First-principles data

| Compound | Symmetry | Case | Theory | Result | observed |
|---|---|---|---|---|---|
| monoclinic NaTi$_{5}$Se$_{8}$ | C2/m | - | r2SCAN | average Bader volume of Na 11.9 Å³; average Bader volume of Ti 10.3 Å³; average Bader volume of Se 29.6 Å³ | - |
| InGaVF6 | P312 | - | r²SCAN+U | elastic stiffness C11 78.3 GPa; elastic stiffness C12 47.0 GPa; elastic stiffness C13 26.4 GPa; elastic stiffness C33 40.6 GPa; elastic stiffness C44 10.1 GPa; elastic stiffness C15 3.2 GPa | - |
| Zr2Ti2BiAs | I4mm | - | r2SCAN | atomic volume 20 Å3/atom | - |
| Ba2NiCuZn6 | Fm-3m | - | r2SCAN | ΔE$_{f}$ -0.1 eV/atom | - |
| BaIr2B2 | Fddd | - | r2SCAN | average Bader volume of Ba 22.1 Å³; average Bader volume of Ir 20.1 Å³; average Bader volume of B 9.1 Å³ | - |
| fcc Ir | Fm-3m | - | r2SCAN | volume-specific absorption cross-section σ$_{abs}$/V of a small sphere in H₂O (400–700 nm) 7.0 μm²/μm³; volume-specific absorption cross-section σ$_{abs}$/V of a small sphere in H₂O (700–1350 nm) 1.9 μm²/μm³ | - |
| hexagonal MnIrGe | P$\bar{6}$2m | - | r2SCAN | average Bader volume of Mn 11.2 Å³; average Bader volume of Ir 19.7 Å³; average Bader volume of Ge 14.2 Å³ | - |
| hexagonal Dy$_{6}$FeSb$_{2}$ | P$\bar{6}$2m | - | r²SCAN+rVV10 | plasma frequency 2.04 eV; RMS Fermi velocity 2.38 ×10⁵ m/s; electrical resistivity times electron MFP 30.6 ×10⁻¹⁶ Ω m²; lowest plasma frequency ω$_{p}$ 1.89 eV; maximum Drude plasma frequency 2.31 eV; best-axis ρλ 23.7 ×10⁻¹⁶ Ω m² | - |
| Ta2NiRu5B2 | P4/mbm | - | r2SCAN | magnetic moment per atom 0.0 Bohr magnetons per atom | - |
| monoclinic K$_{3}$AsF$_{6}$ | P2$_{1}$/c | - | r²SCAN shifted to the HSE06 gap | RI (long-wavelength limit) 1.53; high-frequency dielectric constant ε$_{∞}$ 2.33; RI at 589 nm 1.55; birefringence in the long-wavelength limit 0.005; birefringence at 589 nm 0.006; Abbe value 39 | - |
| monoclinic Na$_{2}$PbHgF$_{8}$ | P2/m | - | r²SCAN shifted to the HSE06 gap | n at 589 nm along the indicatrix axis 43° from the crystallographic c axis 1.49; refractive index along the b axis at 589 nm 1.55; index of refraction at 589 nm along a principal axis tilted 46° from a 1.58 | - |
| triclinic C$_{6}$H$_{17}$Cl$_{3}$GeO$_{2}$P$_{2}$ | P$\bar{1}$ | - | r²SCAN+rVV10 shifted to the HSE06 gap | 589 nm refractive index along an indicatrix axis inclined at 29° to b 1.71; n at 589 nm along the indicatrix axis 40° from the crystallographic c axis 1.72; index of refraction at 589 nm along a principal axis tilted 31° from a 1.78 | - |
| rhombohedral KBO$_{2}$ | R$\bar{3}$c | - | r²SCAN shifted to the HSE06 gap | ordinary refractive index at 589 nm 1.57; index of refraction along c at a wavelength of 589 nm 1.49 | refractive index 1.526 (hexagonal, at 589 nm, in the basal plane), refractive index 1.45 (hexagonal, at 589 nm, along c) |
| rhombohedral Y$_{4}$Zn$_{2}$InAl | R$\bar{3}$m | - | r2SCAN | atomic volume 24 Å3/atom | - |
| Ca2Pd2Ag | C2/c | - | r2SCAN | unscreened Drude ħω_p 4.10 eV; minimum unscreened plasma energy over polarizations 3.69 eV; lowest plasmon energy 8.07 eV; localized surface plasmon resonance quality factor −ε$_{1}$/ε$_{2}$ at 633 nm 0.35; solar absorptance of an opaque sample 42 %; light transmittance τ$_{v}$ of a 10 nm layer 39 % | - |
| Ba4La2RuSbO12 | C2/m | 121Sb Mössbauer spectrum | r2SCAN | Sb Mössbauer isomer shift with respect to InSb 8.09 mm/s; nuclear quadrupole coupling constant of antimony -0.15 mm/s; electric field gradient V$_{zz}$ at Sb 0.34 ×10²¹ V/m²; electric field gradient asymmetry η at the antimony nucleus 0.96 | - |
| tetragonal SrCa$_{3}$ | P4/mmm | - | r2SCAN | average Bader volume of Sr 34.7 Å³; average Bader volume of Ca 50.2 Å³ | - |
| rhombohedral Hf$_{2}$SnN | R3m | - | r2SCAN | hafnium 5d occupation number per atom 2.9; DOS-weighted average of E − E$_{F}$ over occupied Hf 5d states -3.42 eV; tin 5s occupation number per atom 1.3; DOS-weighted average of E − E$_{F}$ over occupied Sn 5s states -8.29 eV; tin 5p occupation number per atom 2.7; DOS-weighted average of E − E$_{F}$ over occupied Sn 5p states -3.96 eV | - |
| ZrTi4Ru5 | P4/mmm | - | r2SCAN | reflectivity for light of wavelength 450 nm 63 %; reflectivity for light of wavelength 550 nm 58 %; reflectivity for light of wavelength 633 nm 58 %; reflectivity for light of wavelength 650 nm 58 % | - |
| triclinic Mn$_{2}$TaSe$_{4}$ | P$\bar{1}$ | - | r2SCAN | average Bader volume of Mn 12.1 Å³; average Bader volume of Ta 14.3 Å³; average Bader volume of Se 27.5 Å³ | - |
| triclinic K$_{2}$CeCuCl$_{8}$ | P$\bar{1}$ | - | r²SCAN+rVV10 | hole effective mass m$_{h}$* at 2° from [001] 5.1 m₀ | - |
| orthorhombic Mg$_{3}$Rh$_{3}$In$_{2}$ | Pmmm | - | r2SCAN | elastic stiffness C11 193 GPa; elastic stiffness C12 59.8 GPa; elastic stiffness C13 105 GPa; elastic stiffness C22 187 GPa; elastic stiffness C23 90.3 GPa; elastic stiffness C33 121 GPa | - |
| orthorhombic NiPdGe$_{2}$ | Pmc2$_{1}$ | - | r2SCAN | average Ni Bader charge -0.14 e; average Pd Bader charge -0.38 e; average Ge Bader charge 0.26 e | - |
| trigonal KCeCu$_{2}$P$_{2}$ | P$\bar{3}$m1 | - | r2SCAN | atomic volume 21 Å3/atom | - |